DFT results

LaHfZrN3 (space group P21/m) was studied in HSE06, where its calculated electronic band gap equals 0.00 eV.
Within HSE06, Co1 Fe1 Si2 Y1 (space group #119) is found to have a calculated electronic band gap of 0.00 eV.
Within r2SCAN, Ce1 Cs2 Na2 O4 (space group #12) is found to have a calculated electronic band gap of 2.47 eV.
Ag2 Hg1 Sn1 Te4 (space group #121) was studied in HSE06, where its calculated electronic band gap equals 0.27 eV.
Ba3 P1 Sb1 (space group #14) was studied in HSE06, where its calculated electronic band gap equals 1.30 eV.
C8H9NO2 (space group P21/c) was studied in r²SCAN+rVV10, where its calculated electronic band gap equals 3.03 eV.
Within HSE06, C18H11BF2N2O2 (space group P21) is found to have a calculated electronic band gap of 2.34 eV.
Within HSE06, Cs1 S3 U1 (space group #194) is found to have a calculated electronic band gap of 1.78 eV.